crystal & system & theory & remark & domain wall width 2ξ from a tanh fit [Å] \\
\hline
(110) 180° domain wall in tetragonal KNbO₃ & at -3% biaxial strain perpendicular to the polar axis & r2SCAN+rVV10 & this method missed its lab check & 2.9 \\